## (110)-oriented bcc Mo surface, 20.1 Å slab
DFT-PBE results
density of states within about 0.2 eV of the Fermi energy: 0.784 states/eV per atom

## Zr2Fe [I4/mcm], (101) surface, 8.3 Å film
DFT (LDA) results
density of states within about 0.2 eV of the Fermi energy: 1.267 states/eV per atom

## (10-10)-oriented anti-CdI2-type Ta2C surface, 13.4 Å slab
SCAN results
density of states within about 0.2 eV of the Fermi energy: 0.562 states/eV per atom

## (100)-oriented Ge1 Sb1 Zr1 surface [P4/nmm, tetragonal], 3.8 Å slab
DFT-PBE results
remark: doubtful
density of states within about 0.2 eV of the Fermi energy: 0.738 states/eV per atom

## Cr1 Pd1 Sb2, (10-10)-oriented slab, ~7 Å thick
AM05 results
density of states within about 0.2 eV of the Fermi energy: 0.571 states/eV per atom
spin polarization around the Fermi energy: 37.27 %
largest atomic spin magnetic moment: 3.376 Bohr magnetons

## As1 Cr2 P1 [Pmn21, orthorhombic]
DFT-PBEsol results
density of states within about 0.2 eV of the Fermi energy: 0.911 states/eV per atom
Voigt–Reuss–Hill shear modulus: 121.2 GPa
Young's modulus E in the Hill approximation: 301.1 GPa
isotropic Poisson ratio (VRH): 0.242
longitudinal wave velocity of the polycrystalline aggregate: 7.212 km s⁻¹
isotropic aggregate VS: 4.205 km s⁻¹

## (100)-oriented Pt2 Si1 surface [I4/mmm, tetragonal], 3.9 Å slab
DFT-PBE results
remark: doubtful
density of states within about 0.2 eV of the Fermi energy: 0.431 states/eV per atom

## CrSi [P213], (001) surface, 6.8 Å film
DFT-PBE results
remark: doubtful
density of states within about 0.2 eV of the Fermi energy: 0.893 states/eV per atom

## 2H-TaS2 [P63/mmc, hexagonal], free-standing 2D crystal, 2-layer slab
PBE+D3(BJ) results
density of states within about 0.2 eV of the Fermi energy: 0.744 states/eV per atom

## B2 FeRh [Pm-3m], (110) surface, 8.5 Å film
DFT-PBE results
remark: doubtful
density of states within about 0.2 eV of the Fermi energy: 0.773 states/eV per atom

## Th2Cu [I4/mcm], (101) surface, 11.1 Å film
DFT-r2SCAN results
density of states within about 0.2 eV of the Fermi energy: 1.137 states/eV per atom

## Pt2GeSi [Pmc21], (010) surface, 12.0 Å film
rev-vdW-DF2 results
density of states within about 0.2 eV of the Fermi energy: 0.486 states/eV per atom

## Cu1 Ni1 [P-6m2, hexagonal]
DFT-PBEsol results
remark: doubtful
density of states within about 0.2 eV of the Fermi energy: 0.834 states/eV per atom

## (010)-oriented Hf1 Mo1 P2 surface [Imm2, orthorhombic], 5.1 Å slab
DFT-PBE results
density of states within about 0.2 eV of the Fermi energy: 0.702 states/eV per atom

## (010)-oriented Rh1 Si1 surface [P21/c, monoclinic], 9.2 Å slab
DFT-PBE results
density of states within about 0.2 eV of the Fermi energy: 0.316 states/eV per atom

## Ge2 Si2 Ti1 Zr1 [C2, monoclinic]
DFT (LDA) results
density of states within about 0.2 eV of the Fermi energy: 0.365 states/eV per atom

## (11-20)-oriented C1 Hf1 N1 Nb1 surface [P-6m2, hexagonal], 5.6 Å slab
DFT-PBEsol results
density of states within about 0.2 eV of the Fermi energy: 0.356 states/eV per atom

## (100)-oriented Ge1 Pd1 Pt1 Si1 surface [Pmn21, orthorhombic], 7.2 Å slab
DFT-PBEsol results
density of states within about 0.2 eV of the Fermi energy: 0.443 states/eV per atom

## Al1 Ni1, (001)-oriented slab, ≈10-Å-thick layer, indices in the ordered crystal's lattice basis
DFT-r2SCAN results
density of states within about 0.2 eV of the Fermi energy: 0.547 states/eV per atom

## Se2 V1 [P-3m1, trigonal], free-standing 2D crystal, 2-layer slab
DFT (LDA) results
density of states within about 0.2 eV of the Fermi energy: 0.772 states/eV per atom
largest atomic spin magnetic moment: 0.001 Bohr magnetons

## B2 C1 Te1 [R3m, rhombohedral], free-standing 2D crystal, 1L
optB86b-vdW results
density of states within about 0.2 eV of the Fermi energy: 0.191 states/eV per atom

## Cu1 Pt1, (11-20)-oriented slab, parent-cubic {110} orientation, with a thickness of about 10 Å
RPBE results
remark: doubtful
density of states within about 0.2 eV of the Fermi energy: 0.580 states/eV per atom

## (010)-oriented O8 Ta3 W1 surface [Cmmm, orthorhombic], 10.6 Å slab
DFT-PBE results
density of states within about 0.2 eV of the Fermi energy: 0.537 states/eV per atom

## (100)-oriented B2 C1 Lu1 Ni2 surface [I4/mmm, tetragonal], 6.9 Å slab
rev-vdW-DF2 results
density of states within about 0.2 eV of the Fermi energy: 0.503 states/eV per atom